DFT results

compound, space group, case, method, result
monoclinic TiPtTe4, No. 10, -, vdW-DF2, V/N 31.5 Å³/atom
cubic Ag3PTe4, No. 215, -, SCAN, D(E) averaged from about 0.2 eV below to about 0.2 eV above EF 0.444 states/eV per atom
trigonal RbFeGaF6, No. 149, strained +3.6% in shear between [0001] and [1-100], r2SCAN meta-GGA, total magnetic moment per atom 0.44 μB per atom
trigonal HfPtS3Te, No. 156, -, HSE06+BSE, median ħω of optical transitions 2.969 eV